Calculated properties

Formula, System, Method, Remark, Ta-Cl distance at the transition state (a bond that the reaction forms) [Å], "Ta-Cl distance at the transition state (a bond that the reaction breaks, shortest of 3) [Å]", "Ta-Cl distance at the transition state (a bond that the reaction breaks, longest of 3) [Å]", Lower bound on the transition state's imaginary frequency [cm-1]
Ta(110) with 3.3 Cl per nm² on its terrace, "etch step *TaCl2 + *Cl → TaCl3(g) (the Ta is an adatom, and takes Cl from the terrace), 1.23 nm² cell", r2SCAN+rVV10, other bonds change too, 2.85, 2.57, 3.27, 67